Simulation summary

r2SCAN gives Mg2VAu8 (C2/m) an enthalpy of formation of -0.29 eV per atom.

r2SCAN+rVV10 gives Ba7Al4Bi9 (Pmmn) an occupied Bi 6p band center relative to the Fermi level of -2.06 eV.

r2SCAN gives NiCuP (F-43m) an unscreened Drude plasma energy of 7.39 eV, a lowest plasmon energy ħω_pl of 20.13 eV, a plasmonic quality factor −ε_1/ε_2 at 633 nm of 0.76, a solar absorptance α_s (opaque) of 33 %, a visible transmittance T_vis at a film thickness of 10 nm of 56 % and a mean imaginary part of the interband dielectric function from 800 to 2500 nm of 4.7.

r2SCAN+rVV10 predicts that Tl2HgBr4 (C2/m) has a 6s orbital population per Tl atom (occupied states) of 1.9, an occupied Tl 6s band center relative to the valence band maximum of -3.45 eV, a 6p orbital population per Tl atom (occupied states) of 0.9, a 5d orbital population per Hg atom (occupied states) of 10, an occupied Hg 5d band center relative to the valence band maximum of -5.83 eV and a 4p orbital population per Br atom (occupied states) of 5.4.

r2SCAN gives Sc2C (P63/mmc) a normalized volume derivative of the magnetic moment, (V/M)(dM/dV) of 4.53 and a bulk modulus (K) of 70.9 GPa.

GW (G₀W₀@r2SCAN) predicts that HfSnO4 (Cmmm) has a calculated band-gap energy of 4.65 eV.

r2SCAN predicts that YRuZn2 (P21/m) has a Fermi-level density of states of 0.55 per eV per atom.

r2SCAN predicts that Ag4Ga (I4/m) has an interband imaginary permittivity ε″ at 3 eV of 5.1 and an interband imaginary permittivity ε″ at 5 eV of 3.5.

r2SCAN gives Fe2NbAl (P4/mmm) a calculated band-gap energy of 0.00 eV.

r2SCAN+rVV10 gives RbK2BiBr6 (R3) an absolute value of the nuclear quadrupole coupling constant of bismuth of 9.08 MHz and a highest-frequency Bi NQR line of 1.51 MHz.

r2SCAN+rVV10 predicts that C6H16MgO8 (P21/c) has a bulk modulus of 28 GPa.

r2SCAN gives Sr2Pt2Si (C2/c) an elastic constant C11 of 123 GPa, an elastic constant C12 of 51.1 GPa, an elastic constant C13 of 55.1 GPa, an elastic constant C22 of 101 GPa, an elastic constant C23 of 48.5 GPa and an elastic constant C33 of 133 GPa.